Simulation summary

When FeKS2(130) surface [C2/c, monoclinic] is calculated with r²SCAN, the surface formation energy is 0.2 J m-2.

When B4BeCr3Si(001) surface [Imm2, orthorhombic] is calculated with r²SCAN, the surface formation energy is 2.3 J m-2.

When Al2BeGeN4(213) surface [I-42m, tetragonal] is calculated with r²SCAN (remark: may be polar), the surface formation energy is 3.0 J m-2.

When N11NaSi6Th2(111) surface [P4bm, tetragonal] is calculated with r²SCAN, the surface formation energy is 1.8 J m-2.